DFT results

2H-AlN, defect pair of B at the Al position and O at the N position (B_Al–O_N), charge 0, Cs symmetry, local vibrational mode: the only one, mostly of atoms other than the defect's B and O, in a phonon gap / r2SCAN meta-GGA (remark: its lab check passed, but had no case like this) / harmonic wavenumber 595 cm-1 / harmonic wavenumber (¹⁰B in place of ¹¹B at the defect's B) 596 cm-1